Calculations on ordered PtGe0.25Si0.75 [Pmc2_1, No. 26] (-2% uniaxial strain along [010]) with DFT-PBE (remark: doubtful: the average over energy may be far from the value at the Fermi level itself, and can even change the other way) yield a density of states within about 0.4 eV of the Fermi level of 0.258 states/eV per atom.